Simulation summary

HSE06 + spin-orbit coupling gives p-type transport in barium zirconium titanium oxide Ba4ZrTi3O12 (I4mm) a Seebeck coefficient at 300 K (doping 1e+18 per cm³) of 634 μV/K, a Seebeck coefficient at 300 K (doping 1e+19 per cm³) of 437 μV/K, a Seebeck coefficient at 300 K (doping 1e+20 per cm³) of 245 μV/K and a Seebeck coefficient at 300 K (doping 1e+21 per cm³) of 80 μV/K.
r2SCAN + spin-orbit coupling predicts that electrons in Sr3MgPtO6 (R-3c) (remark: The electrons are so heavy that they may hop rather than move in bands, which the calculation assumes) has a Seebeck coefficient at 300 K (doping 1e+18 per cm³) of -794 μV/K, a Seebeck coefficient at 300 K (doping 1e+19 per cm³) of -595 μV/K, a Seebeck coefficient at 300 K (doping 1e+20 per cm³) of -398 μV/K and a Seebeck coefficient at 300 K (doping 1e+21 per cm³) of -209 μV/K.
r2SCAN + spin-orbit coupling gives free carriers (electrons) in rubidium lanthanum oxide RbLaO2 (R-3m) a Seebeck coefficient at 300 K (doping 1e+18 per cm³) of -548 μV/K, a Seebeck coefficient at 300 K (doping 1e+19 per cm³) of -351 μV/K, a Seebeck coefficient at 300 K (doping 1e+20 per cm³) of -167 μV/K and a Seebeck coefficient at 300 K (doping 1e+21 per cm³) of -46 μV/K.
r2SCAN + spin-orbit coupling gives free carriers (electrons) in In2TeS5 (P1) a Seebeck coefficient at 300 K (doping 1e+18 per cm³) of -576 μV/K, a Seebeck coefficient at 300 K (doping 1e+19 per cm³) of -380 μV/K, a Seebeck coefficient at 300 K (doping 1e+20 per cm³) of -200 μV/K and a Seebeck coefficient at 300 K (doping 1e+21 per cm³) of -50 μV/K.
r2SCAN + spin-orbit coupling gives holes in WMoSe4 (P-6m2) (remark: The undoped crystal's own electrons and holes change the coefficient by 10 μV/K or more up to 10¹⁸ per cm³ at 900 K, and the second set's often at heavier doping and lower temperature too. Those values hang on the gap, and on giving electrons and holes the same relaxation time. r2SCAN usually makes a gap too narrow. HSE06 gives these bands a gap of 1.30 eV) a Seebeck coefficient at 300 K (doping 1e+18 per cm³) of 512 μV/K, a Seebeck coefficient at 300 K (doping 1e+19 per cm³) of 318 μV/K, a Seebeck coefficient at 300 K (doping 1e+20 per cm³) of 146 μV/K and a Seebeck coefficient at 300 K (doping 1e+21 per cm³) of 30 μV/K.
HSE06 + spin-orbit coupling predicts that p-type transport in Cs2Mg(H2P2O7)2·2H2O (P-1) (remark: The holes are so heavy that they may hop rather than move in bands, which the calculation assumes) has a Seebeck coefficient at 300 K (doping 1e+18 per cm³) of 782 μV/K, a Seebeck coefficient at 300 K (doping 1e+19 per cm³) of 583 μV/K, a Seebeck coefficient at 300 K (doping 1e+20 per cm³) of 384 μV/K and a Seebeck coefficient at 300 K (doping 1e+21 per cm³) of 181 μV/K.
HSE06 + spin-orbit coupling predicts that free carriers (electrons) in BaSrCu2S2F2 (P4mm) has a Seebeck coefficient at 300 K (doping 1e+18 per cm³) of -500 μV/K, a Seebeck coefficient at 300 K (doping 1e+19 per cm³) of -304 μV/K, a Seebeck coefficient at 300 K (doping 1e+20 per cm³) of -121 μV/K and a Seebeck coefficient at 300 K (doping 1e+21 per cm³) of -21 μV/K.
r2SCAN + spin-orbit coupling gives holes in Y6SeO12 (R-3) a Seebeck coefficient at 300 K (doping 1e+18 per cm³) of 763 μV/K, a Seebeck coefficient at 300 K (doping 1e+19 per cm³) of 564 μV/K, a Seebeck coefficient at 300 K (doping 1e+20 per cm³) of 367 μV/K and a Seebeck coefficient at 300 K (doping 1e+21 per cm³) of 174 μV/K.